Compound; Symmetry; Theory; Calculated energy gap [eV]
Mo2Tc5Ge2 (molybdenum technetium germanide); Cmcm; r²SCAN; 0.00